First-principles data

HISS gives rhombohedral Bi₂Sr₃Se₆ (#166) a theoretical band gap of 1.5 eV. HSE predicts that monoclinic HgAu₂SiS₃Te (#8) has a theoretical band gap of 1.0 eV. GGA-PBEsol gives PtCuIn4 (I422) a lowest optical phonon at the zone centre (negative if imaginary) of 74.25 cm⁻¹, a resistivity from phonons at 300 K (in the basal plane) of 11.45 μΩ cm, a resistivity from phonons at 300 K (along c) of 13.71 μΩ cm, an electron-phonon coupling constant λ of 0.498 and an electrons' mean free path at 300 K of 9.530 nm. GGA-PBEsol predicts that cubic LiNaS (#216) has a static dielectric constant of 8. rVV10 gives trigonal Al₂Mg₂S₃Te₂ (#164) a theoretical band gap of 2.0 eV. GGA-PBEsol predicts that AgCuAl2Te4 (I-4) (+3% biaxial strain in the (100) plane, other dimensions held) (remark: without LO-TO splitting) has a highest zone-center phonon of 294 cm-1. HSE gives hexagonal BP (boron monophosphide) (#194) a density of states within about 0.2 eV of the Fermi level of 0.223 states/eV per atom and a mean Fermi velocity of 12.15 10⁵ m/s. revPBE0 predicts that trigonal ordered Hg₀.₂₅Zn₀.₇₅S₀.₂₅Te₀.₇₅ (#156) ((101̄0) in-plane biaxial strain of +2.4%) has an energy relative to the unstrained cell of 8.790 meV/atom and a mean in-plane stress, positive in tension of 2.004 GPa. r²SCANh gives rhombohedral ordered Hg₀.₆Cd₀.₄Se (#160) (fixed Hg₃Zn₂Se₅ cell) a theoretical band gap of 0.4 eV. GGA-PBEsol gives Na2BaS2 (I4/mmm) a bulk modulus of 39 GPa. MACE-MPA-0 (machine-learned potential) predicts that cubic InCa₃O (#221) has a shear modulus (Hill average) of 27.07 GPa, a Young's modulus (Hill average) of 68.72 GPa, an elastic constant C11 of 64.85 GPa, an elastic constant C12 of 42.09 GPa, an elastic constant C44 of 47.73 GPa and a Poisson's ratio (Hill average) of 0.269. GGA-PBEsol gives tetragonal GaPt₂Zr₂Sb (#122) (under uniaxial strain of +2.4% in the [110] direction) (remark: doubtful) a mean electronic relative permittivity of 17.92 and a long-wavelength refractive index (mean over directions) of 4.234.